First-principles data

the (111) L12 Fe3Pt surface (4.3 Å thin film) was studied in GGA-PBE, where its surface energy equals 1.9 J/m2.

Within GGA-PBEsol, Ta2NbCo8Al in C2/m is found to have a volume of 12 Å³/atom.

A neutral P-on-In antisite (PIn) in indium aluminum phosphide (InAl2P3) in P3m1, trigonal (24-atom supercell under -2.4% (0001) biaxial strain ({111} of the parent cubic lattice)) was studied in GGA-PBEsol, where its mean outward shift of the defect site's first shell of neighbours equals -0.067 Å and its largest shift of a host atom equals 0.141 Å.

Within SevenNet-0 (machine-learned potential), manganese cobalt zinc fluoride (Mn2CoZnF8) in P2/m, monoclinic is found to have a transverse speed of sound in a polycrystal of 2.566 km/s and an elastic Debye temperature of 365.6 K.

Within GGA-PBEsol, an As-on-Si substitution (AsSi) (site 4 of 5) in GeSi5 in C2/m, monoclinic (5% As substitution) is found to have a lattice constant a of 14.36 Å, a lattice constant b of 3.901 Å, a lattice constant c of 9.188 Å, a mean distance from the doped site to its 4 nearest neighbours of 2.446 Å and a change in volume per atom of 0.398 %.

cooperite (platinum(II) sulfide) was studied in LAK (remark: doubtful: it includes the strain energy of another functional's geometry), where its energy of formation equals -0.7 eV/atom. As measured, it has a formation enthalpy of -81.6 kJ/mol (cooperite).

Within GGA-PBEsol, the (110) CsCl-type AlFe surface (10.1 Å thin film) is found to have a mean distance to the nearest neighbour of 2.455 Å, a distance between the film's outermost nuclei of 8.639 Å and a shortest distance between two atoms of 2.393 Å.

Within LDA, CdZn5Te3Se3 in Cm, monoclinic is found to have an energy of formation of -0.5 eV/atom.

ordered Sc0.5In0.5N in C2/m, monoclinic was studied in LDA, where its shear modulus (Hill average) equals 121.4 GPa, its Young's modulus (Hill average) equals 305.1 GPa, its Poisson's ratio (Hill average) equals 0.257, its longitudinal speed of sound in a polycrystal equals 7.437 km/s and its transverse speed of sound in a polycrystal equals 4.254 km/s.

Within r²SCAN, Bi substituting for Ge in IrPdGe in P4/nmm (1 in 8) is found to have a substitution energy of 1.1 eV.

Within r²SCAN, a neutral N monovacancy (v_N) (next to 6 Mo) in vanadium molybdenum nitride (VMo3N4) in P-3m1, trigonal (32-atom supercell, referenced to the pure elements) is found to have a defect formation energy of 1.7 eV.

Within r²SCAN, a B-on-C substitution (BC) in cubic tantalum carbide (on 1 of 16 sublattice sites) (remark: doubtful) is found to have a substitution energy of 0.2 eV.

Within MACE-MPA-0+D3(BJ) (machine-learned potential), calcium gallium oxide (CaGa4O7) in C2/c, monoclinic is found to have an energy of formation of -2.3 eV/atom.

the (111) antifluorite magnesium germanide surface (11.0 Å thin film) was studied in MACE-MPA-0 (machine-learned potential), where its surface energy equals 0.7 J/m2.

Within GGA-PBEsol, ReNi2In intermetallic in Fm-3m, cubic is found to have a density of states within about 0.4 eV of the Fermi level of 1.173 states/eV per atom, a spin polarisation near the Fermi level of 5.64 % and a largest spin moment on one atom of 0.889 μB.

A neutral Te vacancy (site 2 of 4) in WMo3Te8 in Pmm2 (24-atom cell, from the pure elements) was studied in PET-OMat-S (machine-learned potential) (remark: doubtful: it includes the strain energy of another functional's geometry), where its defect formation energy equals 2.7 eV.